Simulation summary

HSE06 on r2SCAN geometries predicts that interstitial Li in amorphous SiOCN containing 11% H (defect charge +1, E_F at mid-gap, mean over cells (lowest-energy site in each)) (remark: not checked against measurements; the glass is a bond-switching model) has an insertion energy relative to an isolated Li atom of -2.99 eV.
HSE06-D3(BJ)//r2SCAN+rVV10 gives SiH4 adsorbed on methylated a-SiO2 representing SiOCH, with surface densities of 2.8 nm⁻² for Si-CH3 and 1.4 nm⁻² for OH (cell footprint 1.45 nm²) (remark: not checked against measurements; one patch of a glass that a learned potential made; the slab may have a lower form) a molecular E_ads, negative for exothermic adsorption of -0.39 eV.
ωB97M-V//ωB97X-D3(BJ) predicts that BBr⁺ formation from gas-phase BClBr (e⁻ + BClBr → BBr⁺ + Cl + 2e⁻) (remark: not checked against measurements) has a thermochemical threshold at 0 K of 13.18 eV.
B2GP-PLYP-D3(BJ)//ωB97X-D3(BJ) gives the gas-phase dissociative electron attachment e⁻ + HfPhCl3 → HfCl3⁻ + Ph (remark: not checked against measurements) a thermochemical threshold at 0 K of 2.66 eV.
r2SCAN meta-GGA gives an In atom (with a share of the trapped electrons; neighbours O at 2.05, 2.10 and 2.23 Å; nearest metal In at 2.82 Å; 4.08 Å from the defect) at an O vacancy holding one H (charge -1; as H on metal; the missing O was bonded to 3 In and 1 Zn; nearest metals Zn at 1.7 Å, In at 2.1 Å, In at 2.4 Å, In at 2.5 Å and In at 3.5 Å) in amorphous InGaZnO_x (In/Ga/Zn molar ratio 3/1/2) (remark: such values missed their lab check, which had only other elements; a learned potential made the glass; it may ionize in a larger cell; metals trap two of the electrons, and in HSE06 such forms are almost never as stable as charge +1; the sign means little, as η is near 1) a quadrupole coupling constant C_Q of ¹¹⁵In of -296 MHz and an EFG asymmetry parameter η of 0.91.
transition-state theory on rev-vdW-DF2//r2SCAN+rVV10 predicts that (cyclopentadienyl)tris(dimethylamido)hafnium adsorbed on a full inhibitor layer of aniline (bound by aniline → C6H6N* + ½ H2; 2.0 per nm²), less one molecule per cell, on clean W(110) surface (cell footprint 1.48 nm², gas pressure set to 10 Pa) (remark: not checked against measurements; with estimated vibrations) has a log₁₀ of the equilibrium fractional surface coverage of the undissociated molecule at 250 °C, reactions excluded of -0.7.
r2SCAN+rVV10//rev-vdW-DF2 gives the reaction Al(CH3CH(CH2)CH3)(EtCp)* → Al(CH3CH(CH2)CH3)* + (EtCp)* on Al/Ir-terminated IrAl(110) (remark: the same calculation in rev-vdW-DF2 missed its lab check) a transition-state energy relative to the adsorbed reactant of 0.35 eV.
rev-vdW-DF2 gives Ti(NH)I3 adsorbed on N/Ti-terminated TiN(100) a d_min(Ti–N), adsorbate Ti to surface N of 1.98 Å, a minimum Ti-Ti bond length between adsorbate and surface of 2.83 Å, a d_min(I–Ti), adsorbate I to surface Ti of 2.89 Å, a d_min(N–Ti), adsorbate N to surface Ti of 2.00 Å, a r_max(Ti–I), adsorbate-internal bonds of 2.90 Å and a r(Ti–N) within the adsorbate of 1.83 Å.
PBE0-D4//rev-vdW-DF2 gives solid C8H20Sb2 (SMILES C[CH2][Sb]([CH2]C)[Sb]([CH2]C)[CH2]C) (molecular solid, P-1, 2 f.u. per primitive cell) (remark: the same calculation in rev-vdW-DF2 missed its lab check on differences between like compounds; melting and decomposition are ignored; the crystal's bond lengths may be wrong, to judge by measurements) a log10 of the 25 °C saturation vapor pressure in Pa of -0.1, a log10 of the 50 °C saturation vapor pressure in Pa of 1.3, a log10 of the 100 °C saturation vapor pressure in Pa of 3.4, a log10 of the 150 °C saturation vapor pressure in Pa of 5.0 and an equilibrium sublimation temperature at p = 1 Torr of 342 K.
detailed balance with unit sticking on rev-vdW-DF2 predicts that CH3 on Rh(211) (remark: this method missed its lab check on binding energies) has a lg(k_des/s⁻¹) at T = 200 °C of -8.8, a lg(k_des/s⁻¹) at T = 300 °C of -4.5 and a lg(k_des/s⁻¹) at T = 400 °C of -1.4.
r2SCAN+rVV10//rev-vdW-DF2 predicts that the reaction HI* → H* + I* on Al-terminated θ-CuAl2(001) precovered with 10.9 F per nm² (1.46 nm² cell) (remark: not checked against measurements; the surface itself rearranges; the layer rearranges into a lower form than its reference; the layer has a lower arrangement that the search missed; the search may have missed a lower arrangement of the layer; may include a further rebuilding of the surface) has a ΔE_rxn (species adsorbed separately) of -2.76 eV.
r2SCAN meta-GGA gives substitutional S (S_Au) in the off-centre configuration in Au (space group #225) (remark: not checked against measurements) a formation energy relative to the most stable S site of 0.00 eV.
ωB97M-V//PBE0-D3(BJ) predicts that the gas-phase reaction Al(CH3)Cl2 → AlCl + CH3Cl (remark: not checked against measurements) has a reaction enthalpy at 298 K of 284.4 kJ mol⁻¹.
RPBE + transition-state theory with r2SCAN vibrations predicts that the Si vacancy on Si-terminated fluorite CoSi2(311) (without reconstruction, thermodynamically most stable termination) (remark: the same calculation in r2SCAN missed its lab check on pure metals' adatoms; the vibrations may not be converged with the k-points; a lower path may exist; this ideal face wouldn't be stable in equilibrium) has a log10 of the in-plane defect diffusivity perpendicular to [0-11] in cm²/s at 300 °C of -11.2, a log₁₀ δD (surface mass transport, cm³/s, 100 °C, across [0-11], stoichiometric) of -28.2, a log₁₀ δD (surface mass transport, cm³/s, 300 °C, across [0-11], stoichiometric) of -21.8 and a log₁₀ δD (surface mass transport, cm³/s, 400 °C, across [0-11], stoichiometric) of -20.0.
DFT (PBEsol) gives perovskite CaTiO3 with 1 Ga for Ti and 1 F for O in 8 formula units (lowest arrangement found, stress-free, space group P1) (remark: not checked against measurements) a frequency of the lowest optical mode at Γ in the 40-atom cell without LO-TO splitting of 85 cm-1 and a max. optical phonon freq. at Γ (40-atom cell, no NAC) of 800 cm-1.
r2SCAN meta-GGA gives wurtzite AlN doped with Zr (6.25% of cation sites), charge-compensated by cation vacancies (2.08% of cation sites) ((0001) thin film under -1% biaxial strain, one quasirandom Al44Zr3N48 supercell, monodomain state) (remark: not checked against measurements) a piezoelectric stress coefficient e33 of 1.99 C/m², a piezoelectric stress coefficient e31 of -0.67 C/m², a piezoelectric stress coefficient e15 of -0.34 C/m² and a thin-film piezoelectric stress constant e31,f (clamped) of -1.33 C/m².
HSE06 hybrid DFT gives an O vacancy near the interface of amorphous HfO2 on amorphous InGaZnO4 (6.3 Å into the amorphous InGaZnO4 from interface 1) (remark: one site in one model; shallow levels aren't counted; a nearby site is lower; a lower state of another sort isn't counted; includes a wider rearrangement of the stack; a lower structure may be missing) a lowest-formation-energy charge state with the Fermi level at the valence band edge of amorphous InGaZnO4 of 2 e and an equilibrium defect charge in the n-type limit, E_F = E_C of amorphous InGaZnO4 of 0.00 e.
HSE06 hybrid DFT predicts that a near-interface Si dangling bond with two Si and one Ge back-bonds in the HfO2/SiO2/Si-strained Si0.75Ge0.25(001) stack (d = 0.5 Å into Si0.75Ge0.25, measured from interface 1 (SiO2 on the upper (001) face of Si0.75Ge0.25)) (remark: one site in one model; one charge is only metastable; this method failed its lab check on Si and SiC) has a thermodynamic charge transition level ε(+1/0) referenced to the Si0.75Ge0.25 valence band maximum of -0.08 eV.
scalar-relativistic PBE0 gives the isolated neutral Mg–Mg diatomic system (lowest-energy state found, with respect to the isolated atoms) (remark: not checked against measurements) an interaction energy at a separation of 0.1 Å of 10771.2 eV, an interaction energy at a separation of 0.125 Å of 7566.6 eV, an interaction energy at a separation of 0.15 Å of 5595.9 eV, an interaction energy at a separation of 0.2 Å of 3345.4 eV, an interaction energy at a separation of 0.25 Å of 2124.8 eV and an interaction energy at a separation of 0.3 Å of 1407.8 eV.
HSE06 on r2SCAN+rVV10 geometries gives monolayer H-MoTe2 on a polar monolayer of CuInP2S6 (√3×√3 on 1×1 cells, rotated by 30°, the polar layer strained to fit, the polar layer's dipole away from H-MoTe2, which lies on its side without the Cu) (remark: not checked against measurements) a valence band offset (H-MoTe2's edge minus the polar layer's) of 1.870 eV, a valence band edge of H-MoTe2 relative to the vacuum below the polar layer of -4.733 eV, a conduction band offset (H-MoTe2's edge minus the polar layer's) of 0.575 eV and a conduction band edge of H-MoTe2 relative to the vacuum below the polar layer of -3.194 eV.
optB88-vdW//rev-vdW-DF2 gives the reaction Mo(cyclo[C(CHCH3)CHCHCHCHCH])(PhEt)* → Mo(PhEt)* + cyclo[C(CHCH3)CHCHCHCHCH]* on Mo(321) (PhEt: ethylbenzene) (remark: the same calculation in rev-vdW-DF2 missed its lab check; close to its periodic image, so may depend on the cell's size; only an estimate, as no saddle converged) a transition-state energy relative to the adsorbed reactant of 1.79 eV.
PBE0-D3(BJ)//ωB97X-D3(BJ) predicts that the gas-phase reaction e + CFClBr → CFCl + Br⁺ + 2e (remark: not checked against measurements) has a thermochemical threshold at 0 K of 13.89 eV.
rev-vdW-DF2 predicts that a bilayer of α-In2Se3 (fourfold side up) on α-In2Se3 (fourfold side down) sliding from AbBcA BaCcB to AbBcA CbAaC stacking (under a vertical pressure of 1 GPa, sites lettered from the bottom, anions in capitals) (remark: not checked against measurements; a layer's own planes slip at some shifts, so it may keep its form only by symmetry; sensitive to the choice of valence shells) has a maximum interlayer shear stress of 548 MPa.
r2SCAN with HSE06 band edges + a polaron self-interaction correction predicts that Na substituting for B (Na_B) in Al7BN8 (space group #8) (atomically ordered alloy) has a zero-phonon energy for electron capture at a centre of charge -1 of 3.37 eV, an E_rel (e⁻ capture at q = -1) of 0.70 eV, a mean phonon energy ħω for electron capture at q = -1 of 84 meV, a S (Huang–Rhys, lower bound) for e⁻ capture at q = -1 of 8.4, a classical ΔE_b for nonradiative electron capture at charge -1 of 2.54 eV and a luminescence band width at room temperature for capture of an electron by the defect with charge -1 of 0.59 eV.